Simulation summary

We ran r2SCAN on interstitial Fe diffusion in c-boron nitride (path: the lowest for long-range travel, charge 0) (remark: not checked against measurements) and found that its migration barrier E_m is 1.22 eV.
When an N atom (bonded to 2 C and Ta, and to Hf of the surface; N-C 1.49 Å, N-Ta 2.08 Å, N-surface Hf 2.36 Å) of intact adsorbed Ta(NMe2)5 on fluorinated monoclinic HfO2(-111) surface (18.3 F/nm²) (coverage 0.76 per nm²) is calculated with PBEsol ΔSCF on r2SCAN+rVV10 geometries (remark: its lab check passed, but had no case like this; the surface is metastable, as it has a lower form; a bond of the surface opens), the N 1s BE (vs. E_vac of the adsorbate-free surface, one-point calibration to experiment) is 406.41 eV.